Computed values

Task: estimate the r2SCAN+rVV10//rev-vdW-DF2 result for NH<sub>2</sub> overlayer on NiSi(111) with both Ni and Si exposed (1.16 nm² cell) (remark: not checked against measurements; the surface itself rearranges).
Answer: adlayer formation energy per adsorbate at 12.1/nm², with gaseous NH<sub>3</sub> and H<sub>2</sub> as reference states -0.48 eV

Q: What does rev-vdW-DF2 give for an adlayer of CH3C on Ir(211) (1.09 nm² cell)?
A: The adlayer formation energy per adsorbate at 8.2/nm², with gaseous CH<sub>4</sub> and H<sub>2</sub> as reference states is 1.04 eV, the adlayer formation energy per adsorbate at 9.1/nm², with gaseous CH<sub>4</sub> and H<sub>2</sub> as reference states is 1.20 eV and the adlayer formation energy per adsorbate at 11.0/nm², with gaseous CH<sub>4</sub> and H<sub>2</sub> as reference states is 1.51 eV.

Q: What does rev-vdW-DF2 give for an adlayer of Cp on Al/Rh-terminated RhAl(110) (1.01 nm² cell) (remark: not checked against measurements; a forced packing, past saturation)?
A: The adlayer formation energy per adsorbate at 5.9/nm², with gaseous CH<sub>4</sub> and H<sub>2</sub> as reference states is 6.47 eV.

Task: estimate the r2SCAN+rVV10//rev-vdW-DF2 result for an adlayer of acac on Cu(111) (1.41 nm² cell, acac: acetylacetonate) (remark: not checked against measurements).
Answer: average formation energy per adsorbate at a coverage of 5.0 nm⁻², relative to gas-phase CH<sub>4</sub>, H<sub>2</sub>O and H<sub>2</sub> 5.89 eV

Task: estimate the optB88-vdW//rev-vdW-DF2 result for an adsorbed CHC layer on the Si-terminated (210) surface of TiSi (lattice constants b < c < a) (0.97 nm² cell) (remark: not checked against measurements; the surface itself rearranges; lies above a mixture of thinner and denser layers in rev-vdW-DF2).
Answer: adlayer formation energy per adsorbate at 5.1/nm², with gaseous CH<sub>4</sub> and H<sub>2</sub> as reference states 3.03 eV

Q: What does optB88-vdW//rev-vdW-DF2 give for acac/Ni(111) (1.32 nm² cell, acac: acetylacetonate) (remark: not checked against measurements)?
A: The average formation energy per adsorbate at a coverage of 0.8 nm⁻², relative to gas-phase CH<sub>4</sub>, H<sub>2</sub>O and H<sub>2</sub> is 4.07 eV, the average formation energy per adsorbate at a coverage of 1.5 nm⁻², relative to gas-phase CH<sub>4</sub>, H<sub>2</sub>O and H<sub>2</sub> is 4.10 eV, the average formation energy per adsorbate at a coverage of 2.3 nm⁻², relative to gas-phase CH<sub>4</sub>, H<sub>2</sub>O and H<sub>2</sub> is 4.16 eV, the average formation energy per adsorbate at a coverage of 3.0 nm⁻², relative to gas-phase CH<sub>4</sub>, H<sub>2</sub>O and H<sub>2</sub> is 4.32 eV, the average formation energy per adsorbate at a coverage of 3.8 nm⁻², relative to gas-phase CH<sub>4</sub>, H<sub>2</sub>O and H<sub>2</sub> is 4.61 eV and the average formation energy per adsorbate at a coverage of 4.5 nm⁻², relative to gas-phase CH<sub>4</sub>, H<sub>2</sub>O and H<sub>2</sub> is 4.85 eV.

Q: What does optB88-vdW//rev-vdW-DF2 give for an adlayer of RuCp on Ru(10-11) (1.59 nm² cell) (remark: not checked against measurements; a forced packing, past saturation)?
A: The E<sub>f</sub> per adsorbate at 5.0 nm⁻² (average, referenced to Ru(s), CH<sub>4</sub>(g) and H<sub>2</sub>(g)) is 5.33 eV.

Q: What does r2SCAN+rVV10//rev-vdW-DF2 give for SiF-covered Si-terminated TaSi<sub>2</sub>(10-12) (1.53 nm² cell) (remark: not checked against measurements; the surface itself rearranges)?
A: The average formation energy per adsorbate at a coverage of 11.8 nm⁻², relative to gas-phase HF, SiH<sub>4</sub> and H<sub>2</sub> is -1.33 eV and the average formation energy per adsorbate at a coverage of 13.1 nm⁻², relative to gas-phase HF, SiH<sub>4</sub> and H<sub>2</sub> is -1.23 eV.

Task: estimate the RPBE//rev-vdW-DF2 result for an adlayer of OH on silicon-terminated RhSi (011) of MnP prototype (lattice constants b < a < c) (1.58 nm² cell) (remark: not checked against measurements).
Answer: adlayer formation energy per adsorbate at 0.6/nm², with gaseous H<sub>2</sub>O and H<sub>2</sub> as reference states -0.95 eV, adlayer formation energy per adsorbate at 2.5/nm², with gaseous H<sub>2</sub>O and H<sub>2</sub> as reference states -0.96 eV and adlayer formation energy per adsorbate at 5.1/nm², with gaseous H<sub>2</sub>O and H<sub>2</sub> as reference states -0.97 eV

Q: What does optB88-vdW//rev-vdW-DF2 give for an adlayer of MoCp on Mo(111) (1.2 nm² cell) (remark: not checked against measurements)?
A: The E<sub>f</sub> per adsorbate at 0.8 nm⁻² (average, referenced to Mo(s), CH<sub>4</sub>(g) and H<sub>2</sub>(g)) is 3.34 eV, the E<sub>f</sub> per adsorbate at 1.7 nm⁻² (average, referenced to Mo(s), CH<sub>4</sub>(g) and H<sub>2</sub>(g)) is 3.41 eV, the E<sub>f</sub> per adsorbate at 2.5 nm⁻² (average, referenced to Mo(s), CH<sub>4</sub>(g) and H<sub>2</sub>(g)) is 3.56 eV and the E<sub>f</sub> per adsorbate at 3.3 nm⁻² (average, referenced to Mo(s), CH<sub>4</sub>(g) and H<sub>2</sub>(g)) is 3.59 eV.

Task: estimate the rev-vdW-DF2 result for CN-covered Si-terminated NiSi<sub>2</sub>(111) (1.15 nm² cell) (remark: not checked against measurements; the surface itself rearranges; at best metastable in rev-vdW-DF2; lies above a mixture of thinner and denser layers in rev-vdW-DF2).
Answer: average formation energy per adsorbate at a coverage of 9.5 nm⁻², relative to gas-phase CH<sub>4</sub>, NH<sub>3</sub> and H<sub>2</sub> 2.95 eV

Task: estimate the optB88-vdW//rev-vdW-DF2 result for CHC overlayer on CoAl(110) with both Al and Co exposed (0.91 nm² cell) (remark: not checked against measurements).
Answer: adlayer formation energy per adsorbate at 1.1/nm², with gaseous CH<sub>4</sub> and H<sub>2</sub> as reference states 2.46 eV, adlayer formation energy per adsorbate at 4.4/nm², with gaseous CH<sub>4</sub> and H<sub>2</sub> as reference states 2.32 eV, adlayer formation energy per adsorbate at 5.5/nm², with gaseous CH<sub>4</sub> and H<sub>2</sub> as reference states 2.56 eV, adlayer formation energy per adsorbate at 6.6/nm², with gaseous CH<sub>4</sub> and H<sub>2</sub> as reference states 2.73 eV, adlayer formation energy per adsorbate at 7.7/nm², with gaseous CH<sub>4</sub> and H<sub>2</sub> as reference states 3.01 eV and adlayer formation energy per adsorbate at 8.8/nm², with gaseous CH<sub>4</sub> and H<sub>2</sub> as reference states 3.27 eV

Task: estimate the RPBE//rev-vdW-DF2 result for an adlayer of (CH3)3CN on Si-terminated Mo5Si3(110) (1.01 nm² cell) (remark: not checked against measurements).
Answer: average formation energy per adsorbate at a coverage of 1.0 nm⁻², relative to gas-phase CH<sub>4</sub>, NH<sub>3</sub> and H<sub>2</sub> 3.43 eV, average formation energy per adsorbate at a coverage of 2.0 nm⁻², relative to gas-phase CH<sub>4</sub>, NH<sub>3</sub> and H<sub>2</sub> 3.47 eV, average formation energy per adsorbate at a coverage of 3.0 nm⁻², relative to gas-phase CH<sub>4</sub>, NH<sub>3</sub> and H<sub>2</sub> 3.90 eV and average formation energy per adsorbate at a coverage of 4.0 nm⁻², relative to gas-phase CH<sub>4</sub>, NH<sub>3</sub> and H<sub>2</sub> 4.21 eV

Task: estimate the rev-vdW-DF2 result for a layer of adsorbed methylcyclopentadienyl on Rh(111) (1.57 nm² cell) (remark: not checked against measurements; a forced packing, past saturation).
Answer: adlayer formation energy per adsorbate at 4.5/nm², with gaseous CH<sub>4</sub> and H<sub>2</sub> as reference states 5.72 eV

Task: estimate the r2SCAN+rVV10//rev-vdW-DF2 result for CH<sub>3</sub>O-covered Al-terminated Al<sub>3</sub>Ta(110) (1.4 nm² cell) (remark: not checked against measurements).
Answer: average formation energy per adsorbate at a coverage of 0.7 nm⁻², relative to gas-phase CH<sub>4</sub>, H<sub>2</sub>O and H<sub>2</sub> -0.38 eV, average formation energy per adsorbate at a coverage of 2.9 nm⁻², relative to gas-phase CH<sub>4</sub>, H<sub>2</sub>O and H<sub>2</sub> -0.46 eV, average formation energy per adsorbate at a coverage of 4.3 nm⁻², relative to gas-phase CH<sub>4</sub>, H<sub>2</sub>O and H<sub>2</sub> -0.39 eV, average formation energy per adsorbate at a coverage of 5.7 nm⁻², relative to gas-phase CH<sub>4</sub>, H<sub>2</sub>O and H<sub>2</sub> -0.34 eV, average formation energy per adsorbate at a coverage of 7.2 nm⁻², relative to gas-phase CH<sub>4</sub>, H<sub>2</sub>O and H<sub>2</sub> -0.26 eV and average formation energy per adsorbate at a coverage of 8.6 nm⁻², relative to gas-phase CH<sub>4</sub>, H<sub>2</sub>O and H<sub>2</sub> -0.20 eV

Task: estimate the optB88-vdW//rev-vdW-DF2 result for an atomic H adlayer on the Mo/Si-terminated (110) surface of tetragonal MoSi<sub>2</sub> (1.25 nm² cell) (remark: not checked against measurements).
Answer: average formation energy per adsorbate at a coverage of 22.4 nm⁻², relative to gas-phase H<sub>2</sub> -0.07 eV and average formation energy per adsorbate at a coverage of 24.0 nm⁻², relative to gas-phase H<sub>2</sub> 0.01 eV

Q: What does RPBE//rev-vdW-DF2 give for the SiH overlayer on ZrSi<sub>2</sub>(021) (Si termination, c < a < b) (0.92 nm² cell) (remark: not checked against measurements; the surface itself rearranges)?
A: The adlayer formation energy per adsorbate at 13.1/nm², with gaseous SiH<sub>4</sub> and H<sub>2</sub> as reference states is 0.11 eV and the adlayer formation energy per adsorbate at 14.2/nm², with gaseous SiH<sub>4</sub> and H<sub>2</sub> as reference states is 0.23 eV.

Q: What does RPBE//rev-vdW-DF2 give for layer of Cl adatoms on the (100) surface of TiN with mixed N-Ti termination (1.07 nm² cell) (remark: not checked against measurements; at best metastable in rev-vdW-DF2; a forced packing, past saturation)?
A: The average formation energy per adsorbate at a coverage of 12.1 nm⁻², relative to gas-phase Cl<sub>2</sub> is -0.98 eV.

Q: What does rev-vdW-DF2 give for an adlayer of WCp on W(110) (1.14 nm² cell) (remark: not checked against measurements)?
A: The E<sub>f</sub> per adsorbate at 0.9 nm⁻² (average, referenced to W(s), CH<sub>4</sub>(g) and H<sub>2</sub>(g)) is 4.87 eV, the E<sub>f</sub> per adsorbate at 3.5 nm⁻² (average, referenced to W(s), CH<sub>4</sub>(g) and H<sub>2</sub>(g)) is 4.24 eV and the E<sub>f</sub> per adsorbate at 5.3 nm⁻² (average, referenced to W(s), CH<sub>4</sub>(g) and H<sub>2</sub>(g)) is 5.33 eV.

Task: estimate the r2SCAN+rVV10//rev-vdW-DF2 result for F adlayer on the Si-terminated CoSi<sub>2</sub>(111) surface (1.12 nm² cell) (remark: not checked against measurements; the surface itself rearranges; lies above a mixture of thinner and denser layers in rev-vdW-DF2; the thin slab's top layer has slid).
Answer: average formation energy per adsorbate at a coverage of 9.0 nm⁻², relative to gas-phase F<sub>2</sub> -4.20 eV, average formation energy per adsorbate at a coverage of 9.9 nm⁻², relative to gas-phase F<sub>2</sub> -4.13 eV and average formation energy per adsorbate at a coverage of 11.7 nm⁻², relative to gas-phase F<sub>2</sub> -4.04 eV

Q: What does rev-vdW-DF2 give for an adlayer of NH2 on Al-terminated γ-TiAl(110) (1.37 nm² cell) (remark: not checked against measurements; the surface itself rearranges; at best metastable in rev-vdW-DF2)?
A: The adlayer formation energy per adsorbate at 13.1/nm², with gaseous NH<sub>3</sub> and H<sub>2</sub> as reference states is -0.56 eV and the adlayer formation energy per adsorbate at 16.1/nm², with gaseous NH<sub>3</sub> and H<sub>2</sub> as reference states is -0.35 eV.

Task: estimate the RPBE//rev-vdW-DF2 result for a layer of Cl adatoms on Si-terminated IrSi (011) (axes b < a < c) (1.57 nm² cell) (remark: not checked against measurements).
Answer: average formation energy per adsorbate at a coverage of 10.2 nm⁻², relative to gas-phase Cl<sub>2</sub> -1.28 eV

Task: estimate the r2SCAN+rVV10//rev-vdW-DF2 result for the (110) facet of Mo<sub>3</sub>Si, Si-terminated, with adsorbed Si atoms (1.35 nm² cell) (remark: not checked against measurements; at best metastable in rev-vdW-DF2).
Answer: adlayer formation energy per adsorbate at 20.7/nm², with gaseous SiH<sub>4</sub> and H<sub>2</sub> as reference states 0.00 eV

Q: What does optB88-vdW//rev-vdW-DF2 give for an adlayer of OH on Al/Sc-terminated Al3Sc(111) (1.16 nm² cell) (remark: not checked against measurements; the surface itself rearranges; at best metastable in rev-vdW-DF2)?
A: The adlayer formation energy per adsorbate at 15.5/nm², with gaseous H<sub>2</sub>O and H<sub>2</sub> as reference states is -1.37 eV.

Q: What does r2SCAN+rVV10//rev-vdW-DF2 give for cobalt (0001) substrate carrying an adsorbed layer of atomic hydrogen (0.85 nm² cell) (remark: not checked against measurements)?
A: The average formation energy per adsorbate at a coverage of 1.2 nm⁻², relative to gas-phase H<sub>2</sub> is -0.65 eV, the average formation energy per adsorbate at a coverage of 4.7 nm⁻², relative to gas-phase H<sub>2</sub> is -0.62 eV and the average formation energy per adsorbate at a coverage of 7.1 nm⁻², relative to gas-phase H<sub>2</sub> is -0.62 eV.

Task: estimate the rev-vdW-DF2 result for an adlayer of Cp on Si-terminated NbSi<sub>2</sub>(10-12) (1.53 nm² cell) (remark: not checked against measurements; the surface itself rearranges).
Answer: adlayer formation energy per adsorbate at 5.2/nm², with gaseous CH<sub>4</sub> and H<sub>2</sub> as reference states 5.89 eV and adlayer formation energy per adsorbate at 5.9/nm², with gaseous CH<sub>4</sub> and H<sub>2</sub> as reference states 6.09 eV

Task: estimate the optB88-vdW//rev-vdW-DF2 result for CH<sub>3</sub>O overlayer on CoSi(100) with both Co and Si exposed (1.17 nm² cell) (remark: not checked against measurements; the surface itself rearranges; lies above a mixture of thinner and denser layers in rev-vdW-DF2).
Answer: average formation energy per adsorbate at a coverage of 7.7 nm⁻², relative to gas-phase CH<sub>4</sub>, H<sub>2</sub>O and H<sub>2</sub> 0.30 eV

Q: What does RPBE//rev-vdW-DF2 give for platinum (111) substrate carrying an adsorbed layer of atomic oxygen (1.29 nm² cell) (remark: lies above a mixture of thinner and denser layers in rev-vdW-DF2)?
A: The average formation energy per adsorbate at a coverage of 12.4 nm⁻², relative to gas-phase O<sub>2</sub> is 0.02 eV and the average formation energy per adsorbate at a coverage of 13.2 nm⁻², relative to gas-phase O<sub>2</sub> is 0.11 eV.

Q: What does optB88-vdW//rev-vdW-DF2 give for the (100) facet of NiAl, Al-terminated, with adsorbed Al atoms (1.0 nm² cell) (remark: not checked against measurements)?
A: The E<sub>f</sub> per adsorbate at 16.1 nm⁻² (average, referenced to bulk Al) is -0.15 eV.

Q: What does rev-vdW-DF2 give for a layer of H adatoms on RuSi(110) (CsCl structure, mixed Ru+Si termination) (0.97 nm² cell) (remark: not checked against measurements)?
A: The average formation energy per adsorbate at a coverage of 14.4 nm⁻², relative to gas-phase H<sub>2</sub> is -0.16 eV and the average formation energy per adsorbate at a coverage of 16.5 nm⁻², relative to gas-phase H<sub>2</sub> is -0.14 eV.

Task: estimate the r2SCAN+rVV10//rev-vdW-DF2 result for an adlayer of (CH3)3CN on N-terminated ε-TaN(10-11) (1.96 nm² cell) (remark: not checked against measurements).
Answer: average formation energy per adsorbate at a coverage of 0.5 nm⁻², relative to gas-phase CH<sub>4</sub>, NH<sub>3</sub> and H<sub>2</sub> 0.73 eV, average formation energy per adsorbate at a coverage of 1.0 nm⁻², relative to gas-phase CH<sub>4</sub>, NH<sub>3</sub> and H<sub>2</sub> 0.71 eV, average formation energy per adsorbate at a coverage of 1.5 nm⁻², relative to gas-phase CH<sub>4</sub>, NH<sub>3</sub> and H<sub>2</sub> 0.72 eV, average formation energy per adsorbate at a coverage of 2.0 nm⁻², relative to gas-phase CH<sub>4</sub>, NH<sub>3</sub> and H<sub>2</sub> 0.73 eV, average formation energy per adsorbate at a coverage of 2.6 nm⁻², relative to gas-phase CH<sub>4</sub>, NH<sub>3</sub> and H<sub>2</sub> 0.81 eV and average formation energy per adsorbate at a coverage of 3.1 nm⁻², relative to gas-phase CH<sub>4</sub>, NH<sub>3</sub> and H<sub>2</sub> 0.92 eV

Q: What does RPBE//rev-vdW-DF2 give for an adlayer of atomic C on Ni-terminated δ-Ni<sub>2</sub>Si(100) (axes b < a < c) (1.05 nm² cell) (remark: not checked against measurements)?
A: The adlayer formation energy per adsorbate at 1.0/nm², with gaseous CH<sub>4</sub> and H<sub>2</sub> as reference states is 2.81 eV.